We ran r²SCAN+rVV10 on an individual Ir atom on the (110) surface of W (unreacted with the surface) (remark: this method missed its lab check) and found that its Eb = E_slab + E_atom − E_slab+atom is 7.76 eV. When a single Rh adatom on β-Si3N4(0001) with 6.0 Si-H and 6.0 NH per nm² (surface reaction allowed) is calculated with rev-vdW-DF2 (remark: the same calculation in r2SCAN+rVV10 missed its lab check; it reacts with the surface, and a lower structure may well be missing), the Eb = E_slab + E_atom − E_slab+atom is 3.27 eV. When a single Ir adatom on TiN(111), with a full layer of O in the places of the next N (unreacted with the surface) is calculated with RPBE (remark: the same calculation in r2SCAN+rVV10 missed its lab check; rests on an intact structure that is metastable against reacting with the surface; an idealized termination), the Eb = E_slab + E_atom − E_slab+atom is 0.90 eV. We ran RPBE on a single Ti adatom on θ-TaN(0001), with a full layer of NH in the places of the next N (surface reaction allowed) (remark: the same calculation in r2SCAN+rVV10 missed its lab check; it reacts with the surface, and a lower structure may well be missing; an idealized termination) and found that its Eb = E_slab + E_atom − E_slab+atom is 6.16 eV. We ran r²SCAN+rVV10 on an isolated Ir adatom on the clean p(2×2) buckled-dimer Si(100) surface (surface reaction allowed) (remark: this method missed its lab check; an atom lies within the surface; it reacts with the surface, and a lower structure may well be missing) and found that its Eb = E_slab + E_atom − E_slab+atom is 6.35 eV. We ran rev-vdW-DF2 on a single In adatom on bare AlN(10-10) (unreacted with the surface) (remark: the same calculation in r2SCAN+rVV10 missed its lab check) and found that its Eb = E_slab + E_atom − E_slab+atom is 1.99 eV. When a single Ti adatom on hydroxylated α-Al2O3(0001), with 15.3 bridging OH per nm² (surface reaction allowed) is calculated with r²SCAN+rVV10 (remark: this method missed its lab check; it reacts with the surface, and a lower structure may well be missing), the Eb = E_slab + E_atom − E_slab+atom is 1.35 eV. When a single W adatom on α-cristobalite SiO2(101) with 4.9 Si-CH3 per nm² (unreacted with the surface) is calculated with HSE06+D3(BJ)//r²SCAN+rVV10 (remark: the same calculation in r2SCAN+rVV10 missed its lab check; rests on an intact structure that is metastable against reacting with the surface), the Eb = E_slab + E_atom − E_slab+atom is 0.44 eV. When an isolated Co adatom on the bare GaN(10-10) surface (unreacted with the surface) is calculated with HSE06+D3(BJ)//r²SCAN+rVV10 (remark: the same calculation in r2SCAN+rVV10 missed its lab check), the Eb = E_slab + E_atom − E_slab+atom is 2.38 eV. We ran r²SCAN+rVV10 on an individual Ti atom on the (100) surface of Cu (unreacted with the surface) (remark: this method missed its lab check) and found that its Eb = E_slab + E_atom − E_slab+atom is 3.45 eV. When a single Ni adatom on monolayer WS2 (unreacted with the surface) is calculated with PBEsol (remark: the same calculation in r2SCAN+rVV10 missed its lab check), the Eb = E_slab + E_atom − E_slab+atom is 3.80 eV. When an isolated Au adatom on the clean p(2×2) buckled-dimer Ge(100) surface (unreacted with the surface) is calculated with rev-vdW-DF2 (remark: the same calculation in r2SCAN+rVV10 missed its lab check; may include a change of the surface itself), the Eb = E_slab + E_atom − E_slab+atom is 2.74 eV. We ran PBEsol on an isolated Al adatom on the bare InP(110) surface (unreacted with the surface) (remark: the same calculation in r2SCAN+rVV10 missed its lab check; may include a change of the surface itself) and found that its Eb = E_slab + E_atom − E_slab+atom is 2.69 eV. When a single Rh adatom on chlorinated monoclinic HfO2(-111), with 2.3 terminal Cl and 6.9 bridging Cl per nm² (surface reaction allowed) is calculated with PBEsol (remark: the same calculation in r2SCAN+rVV10 missed its lab check; may include a change of the surface itself; it reacts with the surface, and a lower structure may well be missing), the Eb = E_slab + E_atom − E_slab+atom is 4.16 eV. We ran r²SCAN+rVV10 on an individual Ag atom on the (0001) surface of Co (unreacted with the surface) (remark: this method missed its lab check) and found that its Eb = E_slab + E_atom − E_slab+atom is 2.83 eV. When a single Au adatom on Al(111) (unreacted with the surface) is calculated with r²SCAN+rVV10 (remark: this method missed its lab check), the Eb = E_slab + E_atom − E_slab+atom is 3.70 eV. We ran RPBE on a single Ru adatom on bare TiC(100) (unreacted with the surface) (remark: the same calculation in r2SCAN+rVV10 missed its lab check) and found that its Eb = E_slab + E_atom − E_slab+atom is 3.76 eV. We ran HSE06+D3(BJ)//r²SCAN+rVV10 on Ir_1 on monolayer WSe2 (unreacted with the surface) (remark: the same calculation in r2SCAN+rVV10 missed its lab check) and found that its Eb = E_slab + E_atom − E_slab+atom is 2.55 eV. We ran RPBE on a single Ag adatom on Ru(0001), with a quarter layer of O in hcp hollows (2×2) (unreacted with the surface) (remark: the same calculation in r2SCAN+rVV10 missed its lab check) and found that its Eb = E_slab + E_atom − E_slab+atom is 1.68 eV. When a single Al adatom on Ti(0001) (unreacted with the surface) is calculated with r²SCAN+rVV10 (remark: this method missed its lab check; the slab's magnetism may be an artefact), the Eb = E_slab + E_atom − E_slab+atom is 3.66 eV. We ran HSE06+D3(BJ)//r²SCAN+rVV10 on a single Ta adatom on a free monolayer of MoS2, with one top S in 16 missing (unreacted with the surface) (remark: the same calculation in r2SCAN+rVV10 missed its lab check) and found that its Eb = E_slab + E_atom − E_slab+atom is 6.64 eV. When a single Mo adatom on 4H-SiC(0001), with one H on each top Si atom (surface reaction allowed) is calculated with rev-vdW-DF2 (remark: the same calculation in r2SCAN+rVV10 missed its lab check; it reacts with the surface, and a lower structure may well be missing), the Eb = E_slab + E_atom − E_slab+atom is 2.08 eV. When a single Ta adatom on Mo(110) (unreacted with the surface) is calculated with r²SCAN+rVV10 (remark: this method missed its lab check), the Eb = E_slab + E_atom − E_slab+atom is 7.08 eV. When an individual Ru atom on the (111) surface of Rh (unreacted with the surface) is calculated with PBEsol (remark: the same calculation in r2SCAN+rVV10 missed its lab check), the Eb = E_slab + E_atom − E_slab+atom is 5.36 eV.